DFT results

We ran DFT (r2SCAN) on the (1 0 0) surface of ordered In0.6Al0.4As0.2Sb0.8 [C2] (14.9 Å thick) and found that its γ_surf is 0.74 J m-2.
When the (1 0 0) surface of LaSeCl [Pnma] (15.0 Å thick) is calculated with SevenNet-l3i5 (machine-learned potential), the γ_surf is 0.57 J m-2.